Calculated properties

formula, space group, case, theory, remark, result
bare (001) surface of monoclinic HfO2, -, "etch step CCl4(g) → CCl3 (near the surface, with no covalent bond to it) + Cl (on 2 Hf), where the CCl3 is held as a cation (CCl4 breaking its C-Cl bond), lateral cell area of 1.06 nm²", r2SCAN+rVV10, "not checked against measurements; the surface is metastable, as it has a lower form", "adsorption energy of the reactant in the initial state, negative when bound -0.68 eV"
c-BN, -, "V_B–O_N pair, lowest-energy configuration for each charge state", r²SCAN, not checked against measurements, "minimum principal component of the elastic dipole tensor, charge state -2, Fermi level at the valence band maximum (positive for expansion) 3.7 eV; middle of the three eigenvalues of the elastic dipole P, charge state q = -2, Fermi level pinned at the VBM, P > 0 for expansion 5.5 eV; highest elastic dipole principal value for the defect with charge -2, Fermi level at the top of the valence band (expansion positive) 5.5 eV"
corundum (Al2O3), -, "H_i–Cl_O pair, net charge 0 e", r²SCAN, such values missed their lab check, "ΔEB(O 1s) relative to the perfect crystal (initial state, mean of 2 atoms 3.5 Å from the defect centre) -0.29 eV; initial-state O 1s BE shift vs. pristine bulk (one atom, 3.7 Å from defect center) 0.27 eV; initial-state O 1s BE shift vs. pristine bulk (one atom, 4.6 Å from defect center) 0.22 eV; initial-state O 1s BE shift vs. pristine bulk (one atom, 5.4 Å from defect center) 0.32 eV"
layer of atomic F on the Ni/Si-terminated NiSi(111) surface, -, "axes b < a < c, 5.2 F atoms/nm²", RPBE on rescaled rev-vdW-DF2 geometries, the same calculation in rev-vdW-DF2 missed its lab check on pure metals, "mean adsorption energy per F atom (F taken from gaseous HF minus ½ H2, negative if exothermic) -1.38 eV"
"O-terminated TiN(111) (1 ML of O on the sites of the next N layer, with H on one third of the O atoms)", -, "surface Ti atom (bonded to 3 O, and to O and C of the adsorbate; 0.7 Å above the adsorbate-free surface's top heavy atom) beside intact adsorbed hexafluoroacetylacetone (enol), at a coverage of 1.08/nm²", RPBE ΔSCF on r2SCAN+rVV10 geometries, "its lab check passed, but had no case like this; an idealized termination; a bond of the surface opens", binding energy offset of the titanium 2p3/2 photoemission peak from the substrate's own peak 0.70 eV
fragmentation of gaseous GeFBr⁺ to GeBr⁺ and a neutral F atom, -, -, ωB97M-V//ωB97X-D3(BJ), not checked against measurements, 0 K dissociation energy 2.27 eV
a-In-Zn-O (cation ratio In:Zn = 1:3), -, "O atom (bonded to 2 In and 2 Zn at 1.99 to 2.18 Å) (the lower in coupling of 2 such), sample 3, generated by quenching, no defect introduced", r²SCAN, such values missed their lab check; a learned potential made the glass, ¹⁷O quadrupolar coupling constant C_Q -1.90 MHz; ηQ 0.84
the reaction AlClI3* → AlClI2* + I* on Al-terminated γ-TiAl(110), -, -, r2SCAN+rVV10//rev-vdW-DF2, "the same calculation in rev-vdW-DF2 missed its lab check; a bond is so stretched that an adsorbate may be little more than its pieces; only an estimate, as no saddle converged; the slab's lower magnetic state isn't used", activation energy from the adsorbed reactant 0.02 eV
reaction Ni(Me-amd)2* → Ni(CH3NC(CH2)NCH3)(Me-amd)* + H* on Si-terminated NiSi2(111), -, "Me-amd: N,N'-dimethylacetamidinate", rev-vdW-DF2, this method missed its lab check, "activation energy from the adsorbed reactant 0.96 eV; transition-state level on the energy profile, with the gas-phase reactant as zero -3.01 eV"
PtAl2, Fm-3m, "interstitial F, under 1 bar of F2, if no compound forms", RPBE on rescaled r2SCAN geometries, "not checked against measurements; a lower, broken-up form of the interstitial isn't counted; beyond the dilute limit, so only a formal value", log₁₀ solubility of F (F/host atomic ratio) at 100 °C 14.3; log₁₀ solubility of F (F/host atomic ratio) at 400 °C 6.5; log₁₀ solubility of F (F/host atomic ratio) at 800 °C 2.9
gas-phase reaction CdCl → Cd + Cl, -, -, a collision-limit estimate on r2SCAN-D4//PBE0-D3(BJ), not checked against measurements, "log10(k∞,max/s⁻¹) at 200 °C -9.3; log10(k∞,max/s⁻¹) at 300 °C -5.2; log10(k∞,max/s⁻¹) at 400 °C -2.4"
antipolar orthorhombic (Pbca) HfO2 with Ca on 3.12% of the cation sites and compensating vacancies on 1.56% of the O sites, -, "clamped to the polar phase's (111) plane at -2% biaxial strain, in its own lowest orientation, one quasi-random Hf31CaO63 cell", GGA-PBEsol, not checked against measurements, "energy difference from the polar Pca2_1 film, E − E_film(Pca2_1) -21.6 meV per formula unit"
an O vacancy near the interface of SiO2 on Si(001), -, "3.9 Å into the amorphous SiO2 from interface 2, at a site bonded to 2 Si, Fermi level at the VBM of Si, against O2 molecules", HISS, one site in one model; not checked against measurements, defect formation energy in charge state 0 5.97 eV
a-InGaZnO4 cooled at a rate of 3 × 10¹² K/s, -, "Ga atom (with a share of the trapped electrons; neighbours O at 1.89, 1.91 and 1.95 Å; nearest metal Ga at 2.57 Å; 1.49 Å from the defect) at an O vacancy (charge 0; the missing O was bonded to 1 In and 2 Ga; nearest metals Ga at 1.5 Å, Ga at 1.7 Å, In at 2.4 Å, In at 3.2 Å and Ga at 3.6 Å)", r2SCAN ΔSCF, not checked against measurements; a learned potential made the glass, Ga 2p core-level shift (CLS) from the mean Ga binding energy in the pristine film 0.09 eV
B4 GaN with 2.08% As occupancy of the anion site, -, fully relaxed Ga48N47As supercell, LDA, not checked against measurements, longitudinal wave velocity along the c axis at constant electric displacement 8.03 km/s
"octafluorocyclobutane adsorbed on a free monolayer of MoS2, with one top S in 16 missing", -, "adsorbed as the whole molecule, 0.72 per square nanometre", HSE06-D3//r2SCAN+rVV10, not checked against measurements, ΔE_ads (negative means binding) -0.38 eV
elementary step WF6* + Si* → WF5* + SiF* on W(110), -, -, optB88-vdW//rev-vdW-DF2, "the same calculation in rev-vdW-DF2 missed its lab check; an adsorbed state has a lower form, perhaps behind a barrier", activation barrier with respect to the separately adsorbed reactants 0.71 eV
exchange reaction TiF4(g) + SiH2Cl2(g) → TiHF3(g) + SiHCl2F(g), -, -, transition-state theory with Eckart tunneling on PBE0-D3(BJ)//ωB97X-D3(BJ), not checked against measurements, log10 of the high-pressure-limit rate constant (cm³ molecule⁻¹ s⁻¹) at 100 °C -27.6; log10 of the high-pressure-limit rate constant (cm³ molecule⁻¹ s⁻¹) at 200 °C -24.9; log10 of the high-pressure-limit rate constant (cm³ molecule⁻¹ s⁻¹) at 300 °C -23.0; log10 of the high-pressure-limit rate constant (cm³ molecule⁻¹ s⁻¹) at 400 °C -21.7
elementary step CH2N* → CH2* + N* on the Si-terminated (011) surface of PtSi (axes b < a < c), -, -, harmonic transition-state theory on rev-vdW-DF2, this method missed its lab check on barriers; the surface itself rearranges; a much lower path may exist, log10 of the forward rate constant in s⁻¹ at 200 °C -12.4; log10 of the forward rate constant in s⁻¹ at 300 °C -8.1; log10 of the forward rate constant in s⁻¹ at 400 °C -5.1
solid Hf(C13H21)(Me)3 (C13H21 has SMILES CC(C)(C)c1cc[c-](C(C)(C)C)c1), -, "molecular crystal in the P21/c structure, primitive cell of 4 formula units", rev-vdW-DF2, this method missed its lab check on differences between like compounds; this functional's sublimation energies depend on the pseudopotentials, "static sublimation energy without vibrational contributions 101.9 kJ mol⁻¹; enthalpy of sublimation at 298 K, estimated as the static sublimation energy minus 2RT 96.9 kJ mol⁻¹; energy required to separate the crystal into isolated molecules frozen at their crystal geometry 107.0 kJ mol⁻¹; monomer relaxation energy E(optimized) − E(crystal geometry) -5.1 kJ mol⁻¹"
perovskite-phase BaTiO3 with Zr occupying 1 of the Ti sites in 8 formula units, -, "space group R3m, zero stress, pseudocubic axes with a ≤ b ≤ c", LDA, not checked against measurements, "length of lattice vector a 3.978 angstrom; unit cell parameter b 3.978 angstrom; cell length c 3.978 angstrom; unit-cell volume per formula unit (V/Z) 62.95 Å³; average cation–anion–cation bond angle between linked octahedra 173.8 deg; largest deviation of α, β or γ from 90° 0.1 deg"
the gas-phase dissociative electron attachment e⁻ + FeBr2(CO)2 → FeBr(CO)2 + Br⁻, -, -, B2GP-PLYP-D3(BJ)//ωB97X-D3(BJ), not checked against measurements; a ground state's spin is unsure; spin-contaminated, thermochemical threshold at 0 K -0.49 eV
single gas-phase pair of neutral O and Mg atoms, -, "lowest-energy electronic solution found, head-on encounter, energy as ECM", scalar-relativistic CCSD(T), not checked against measurements, turning-point distance for a collision energy of 3000 eV 0.1723 angstrom
Ge, -, "H_i–C_Ge pair, N↑ − N↓ equivalent to 1 μB at q = 0 and 0 μB at q = -1, higher-lying local minimum at q = -1", HISS, "from an extrapolated curve; such barriers missed their lab check, and real ones can be far lower", "Eb,p (classical, CC diagram, q = -1 before capture) 0.24 eV"
clean beta-phase Ga2O3(010) substrate after SF6 adsorption, -, "adsorbed as the whole molecule, 0.73 per square nanometre", RPBE-D3//r2SCAN+rVV10, "not checked against measurements; the surface is metastable, as it has a lower form", ΔE_ads (negative means binding) -0.17 eV
pseudomorphic Pt film on Ta(100), -, -, r2SCAN+rVV10, this method missed its lab check on wetting, energy change per atom on transferring metal from its unstrained bulk to monolayer 1 (negative when it wets) -1.80 eV; energy cost per atom of growing monolayer 2 from strain-free bulk metal -0.11 eV; energy cost per atom of growing monolayer 3 from strain-free bulk metal 0.35 eV; Δγ = (EML/sub − E_sub − N E_bulk)/A -2.65 J/m2; first-layer binding energy per atom with respect to isolated gas-phase atoms (positive if bound) 7.91 eV; energy per film atom to move the first monolayer from on top of the substrate to just below its top layer 1.20 eV
gaseous Nb(SH), -, name: (sulfanyl)niobium, ωB97M-V//ωB97X-D3(BJ), a ground state's spin is unsure, ΔE for anion relaxation from the neutral equilibrium structure -0.02 eV
the aqueous cleavage of the In-O bond of In(OH)2(H2O)-OIn(OH)2(H2O) (a cluster model of In2O3) by H2O2 (keeping its O-O bond), -, "3 further explicit waters, etchant at 1 mol/L, a path on which the metal first binds the new group", PBE0-D3(BJ)/SMD//B3LYP-D4, "this method missed its lab check; the metal has fewer neighbors than in many solids, so may react far more easily than its film; the metal may hold too few waters; ωB97M-V's barriers on metals are below measured ones; forms with a further bridge, which can be much lower, were left out", "ΔG‡(25 °C, largest rise from reactants or any earlier minimum) 37.2 kJ mol⁻¹; per-bond log10 TST rate (rate in s⁻¹) for 1 M etchant at T = 25 °C 6.3"
amorphous In-Ga oxide (In:Ga = 3:1), -, "O atom (bonded to 4 In; 2.58 Å from the defect) at interstitial H (charge -1; as H on metal; nearest metals In at 1.8 Å, In at 2.2 Å, In at 2.5 Å, In at 3.0 Å and In at 3.1 Å)", r²SCAN, "not checked against measurements; a learned potential made the glass; usually not the lowest form at this charge; without the cell's charged background, about 0.2 eV higher per unit of positive charge; with the core hole its sign may differ", "O 1s binding energy shift in the initial-state approximation, relative to the O mean in the pristine film -0.12 eV; change in the atom's initial-state O 1s binding energy on introducing the defect -0.04 eV"
"methylated amorphous SiO2 (a model of SiOCH), with 2.8 Si-CH3 and 1.4 OH per nm²", -, "reaction O-H* + MoO2Br2 → O-MoOBr2(OH)*, 1.45 nm² cell", r2SCAN+rVV10, one patch of a glass that a learned potential made; the slab may have a lower form, H–O separation at the saddle point for the bond that forms 1.19 angstrom; Mo–O separation at the saddle point for the bond that forms 2.15 angstrom; dTS(O–H) of the bond cleaved in the reaction 1.23 angstrom; lower bound on ν_imag of the transition state 1224 cm⁻¹
SiH2–SiH2 bond cleavage in gas-phase Si2H4, -, parent molecule: disilene, PBE0-D3(BJ)//ωB97X-D3(BJ), not checked against measurements, BDE(0 K) 2.82 eV
short-circuited MoN(0001)/Ga0.67Sc0.33N(0001)/MoN(0001) capacitor with a wurtzite film and N-terminated electrodes, -, "MoN of NiAs structure type constrained to the film's in-plane cell, ordered alloy 8 cationic layers thick with minority cations along zigzag chains, one domain, sharp interfaces", HSE06 band edges on the r2SCAN+rVV10 line-up, this method missed its lab check; an electrode reconstructed, electron Schottky barrier height with polarization pointing away from the interface 3.24 eV; Φn (P pointing toward the interface) 3.01 eV; Φp (P pointing away from the interface) 1.06 eV; Schottky barrier for holes ΦBp (P toward the contact) 1.29 eV